r2SCAN+rVV10 gives the reaction Si-F + NH3 → Si-NH2 + HF of one molecule with one Si-F bond in amorphous fluorinated silicon oxide (SiOF) with 7 at.% fluorine (simulation cell Si₃₆F₈O₆₈) (at one 1.58 Å bond picked as typical, with the attacked Si bonded to F at 1.58, O at 1.60, O at 1.61 and O at 1.61 Å, and the leaving F to 1 Si) (remark: not checked against measurements; the glass is a bond-switching model) an energy of the pre-reaction complex relative to the gas-phase molecule and the bare glass of -0.41 eV.
PBEsol on r2SCAN geometries gives an extra Au atom in amorphous As2Se3 (charge +1, mean over cells) (remark: the same calculation in r2SCAN missed its lab check; a learned potential made the glass; the guest binds to a flaw of the glass in some cells) a ΔE‡ for 10 Å migration from the lowest-energy site of 0.69 eV.
PBE0-D3(BJ)//ωB97X-D3(BJ) predicts that the NH₂⁻ + ReO₂ fragmentation channel in DEA to gaseous ReO₂(NH₂) (remark: not checked against measurements) has a thermochemical reaction threshold ΔE(0 K) of 4.02 eV.
HSE06-D3(BJ)//r2SCAN+rVV10 predicts that the etch reaction ScF3(s) + 2 HI(g) → ScFI2(g) + 2 HF(g) of ScF₃ (bulk) [Pm-3m] (remark: only r2SCAN+rVV10 has a lab check's verdict) has an overall ΔE per removed atom of 3.91 eV.
PBE0-D3(BJ)//ωB97X-D3(BJ) gives the gas-phase dissociative ionization e⁻ + ZnEt(NCO) → ZnEt⁺ + NCO + 2 e⁻ (remark: not checked against measurements) a thermochemical reaction threshold ΔE(0 K) of 11.45 eV.
r2SCAN+rVV10 gives tBuNH2 adsorbed on bare Rh(111) (coverage 1.01 per nm², intact) a Q_Bader(adsorbate), net of 0.17 e and a ΔWF on adsorption of -1.36 eV.
r2SCAN+rVV10 gives h-BN-like bulk ZnO (layers kept flat) with 25 cat.% Mg filling consecutive basal planes one at a time (stress-free, Zn36Mg12O48 cell) (remark: not checked against measurements) an energy relative to the wurtzite phase of 56.8 meV per formula unit.
HSE06 on r2SCAN+rVV10 geometries predicts that polar orthorhombic (Pca21) Hf0.5Zr0.5O2 with Y on 12.5% of the cation sites, Ti on 6.25% of the cation sites and compensating vacancies on 3.12% of the O sites (stress-free, one quasi-random Hf13Zr13Y4Ti2O62 cell) (remark: not checked against measurements) has a computed Eg (counting any defect levels) of 4.6 eV.
r2SCAN+rVV10 gives the reaction Si-N + HF → Si-F + H-N of one molecule with one Si-N bond in hydrogenated amorphous silicon carbonitride (SiCN:H) with 39% H (modelled as Si36N22C28H54) (at one 1.77 Å bond picked as typical, with the attacked Si bonded to 1 N and 3 C, and the leaving N to 3 Si at angles of 113° and 119° to the bond) (remark: this method missed its lab check on reaction energies; the glass is a bond-switching model) a free energy change of the reaction at 25 °C with every gaseous species at 1 bar of 0.43 eV, a free energy change of the reaction at 400 °C with every gaseous species at 1 bar of 0.99 eV and a free energy change of the reaction at 900 °C with every gaseous species at 1 bar of 1.71 eV.
CCSD(T)//ωB97X-D3(BJ) gives the gas-phase electron-impact dissociative ionization e + SiHBr₂I → SiHBr₂⁺ + I + 2e (remark: not checked against measurements) a thermochemical reaction threshold ΔE(0 K) of 10.64 eV.
ωB97M-V//ωB97X-D3(BJ) gives the gas-phase dissociative ionization e⁻ + SiH2(NEtMe) → SiH2 + NEtMe⁺ (rearranged) + 2 e⁻ (remark: not checked against measurements) a thermochemical reaction threshold ΔE(0 K) of 8.01 eV.
HSE06 hybrid DFT gives Si on Al's site in α-Al2O3 [R-3c] (charge 0, spin 1/2, about C3 symmetry, nucleus: Si with 3 O at 1.73 Å, part of the defect and with the most spin) (remark: this charge is never the stable one) a Voronoi atomic spin population ρ of 0.511 electrons, a s-orbital spin population in the atom's PAW sphere of 0.267 electrons, a local p-channel spin population (PAW-sphere projection) of 0.131 electrons and an atomic d spin population ρd (PAW sphere) of 0.006 electrons.
optB88-vdW on rev-vdW-DF2 geometries predicts that an ordered monolayer of the phosphonic acid C18H39O3P (R-PO(OH)2 → RPO3H* + ½ H2, R = octadecyl) on bare Au(111) surface (4.58 molecules per nm², 1 per cell) (remark: not checked against measurements; noisy by about 0.05 eV; without the herringbone reconstruction) has a WF of the uncoated surface of 5.46 eV.
ωB97M-V//ωB97X-D3(BJ) gives the gas-phase dissociative ionization e⁻ + dmap → CH2NMe2 + MeCHO⁺ + 2 e⁻ (parent molecule: 1-dimethylamino-2-propoxyl radical) (remark: not checked against measurements) a thermochemical reaction threshold ΔE(0 K) of 10.04 eV.
r2SCAN on r2SCAN+rVV10 geometries predicts that a surface O atom (bonded to H and In, and to Al of the adsorbate; 0.4 Å above the adsorbate-free surface's top heavy atom) beside the adsorbed product of the step O-AlMeCl* + H2O → O-AlCl(OH)* + CH4 (earlier: AlMe2Cl monomer binds at O-H and loses Me as CH4) on a-InGaZnO₄ functionalized with OH at 6.9 groups/nm² (coverage 0.86 per nm²) (remark: one small patch, and a learned potential made the glass; the surface is metastable, as it has a lower form; the product may have lower forms) has a ground-state QTAIM charge of O of -1.42 e and a final-state Bader charge of O, including the core-hole charge of -0.88 e.
transition-state theory on ωB97M-V//r2SCAN+rVV10 predicts that H2O adsorbed on a full inhibitor layer of bis(dimethylamino)dimethylsilane (bound by SiMe2(NMe2)2 + H* → SiC4H12N* + C2H7N; 2.3 per nm²) on hydroxylated m-ZrO₂(1̄11), bridging OH coverage 4.5 nm⁻² (1.33 nm² cell) (remark: r2SCAN+rVV10 missed its lab check on layers' densities and losses) has a kB T² d ln k_des/dT for molecular desorption at 250 °C of 0.96 eV, a log10[k_des,mol (s⁻¹)] at 150 °C of 5.2, a log10[k_des,mol (s⁻¹)] at 250 °C of 7.4, a log10[k_des,mol (s⁻¹)] at 350 °C of 8.8 and a log10[k_des,mol (s⁻¹)] at 450 °C of 9.9.
rev-vdW-DF2 predicts that the MoO₂Cl₂* + Si* → MoO₂Cl* + SiCl* step on the (321) surface of Mo has a d(Mo–Cl) at the transition state for the bond being cleaved of 4.10 angstrom, a Cl···Si distance in the TS geometry (bond making) of 2.17 angstrom, a modulus of the imaginary harmonic frequency of the transition structure on a rigid slab of 42 1/cm, a net Bader charge on the adsorbate in the activated complex of -2.38 e and a zero-point energy correction to the forward activation energy of -0.02 eV.
RPBE//rev-vdW-DF2 gives the reaction Ru(CH2CHCHCH2)(PhEt)* → Ru(PhEt)* + CH2CHCHCH2* on Ru(10-11) (PhEt: ethylbenzene) (remark: this method puts whole depositions too far uphill) a reaction energy for separately adsorbed reactants and products of -0.62 eV.
optB88-vdW//rev-vdW-DF2 predicts that cleavage of hydrogen from surface-bound CH₃OH, with CH₂OH and H both staying adsorbed, on C54-TiSi₂(111) terminated by silicon (remark: the same calculation in rev-vdW-DF2 missed its lab check) has a barrier height from the adsorbed reactant to the transition state of 1.47 eV and a saddle-point energy with respect to the gaseous reactant of 0.97 eV.
BEEF-vdW on rescaled rev-vdW-DF2 geometries predicts that subsurface carbon occupying an interstitial position in Ta(110) (1.6 C atoms/nm², most stable site 2.15 to 4.3 Å deep) (remark: the same calculation in rev-vdW-DF2 missed its lab check on pure metals) has a C incorporation energy referenced to gaseous CH₄ minus 2 H₂ (negative means exothermic) of 0.18 eV and a relative energy (on-surface carbon taken as zero) of 0.06 eV.
PBE0-D3(BJ)//ωB97X-D3(BJ) gives the gas-phase ion-pair formation e⁻ + InMe2(SMe) → InMe2⁺ + SMe⁻ + e⁻ (remark: not checked against measurements) a thermochemical reaction threshold ΔE(0 K) of 7.18 eV.
HSE06 on r2SCAN geometries predicts that Fd-3m Si_(1−x)N_x with x = 1.85% (9.2×10²⁰ substitutional N atoms per cm³) (periodic array of neutral dopants, at the undoped r2SCAN lattice, site symmetry 3m, no spin-orbit coupling) (remark: not checked against measurements; another form is close in energy, and other methods may prefer it; other states lie between the host-like edges) has a computed Eg(doped) − Eg(undoped), taken between host-like band edges of 0.035 eV and an energy separation of filled and empty bands in the doped crystal at the calculated k-points of 0.225 eV.
ωB97X-D3(BJ) predicts that the transition state of the gas-phase oxygen transfer Ni(CO)3 + N2O → NiO(CO)3 + N2 (triplet path) has an abs(ν_imag) of 57 1/cm, a length of the shorter additional bond between the reactants (Ni-N) of 2.22 angstrom, a MBO(Ni–N) for the shorter additional inter-reactant bond of 0.35, a Ni–N bond length for the longer additional bond between the two reactants of 2.27 angstrom, a Mayer BO (Ni-N, longer additional reactant–reactant bond) of 0.24 and a Hirshfeld fragment charge (first reactant) of 0.42 e.
harmonic transition-state theory on r2SCAN+rVV10//rev-vdW-DF2 gives the reaction Ni(PF3)4* → Ni(PF3)3* + PF3* on Al/Ni-terminated NiAl(110) precovered with 4.9 Al(CH3) per nm² (1.64 nm² cell) (remark: the same calculation in rev-vdW-DF2 missed its lab check on clean surfaces' barriers; any barrier to entering the layer is left out; only an estimate, as no saddle converged) a decadic logarithm of the reactive sticking coefficient at 300 °C in the absence of blocking by the layer of -5.2.